First-principles data

| Formula | Functional | Remark | Mass per unit volume [g/cm^3] | Young's modulus [GPa] | Average coordination number of the cations | Mean bond length [angstrom] | Energy of formation ΔEf [eV atom⁻¹] |
|---|---|---|---|---|---|---|---|
| glassy Zn-Sn-Ga-O (cation ratio Zn:Sn:Ga = 64:26:10) | r²SCAN+rVV10 | a learned potential made the glass | 5.943 | 110.078 | 4.733 | 2.010 | -1.677 |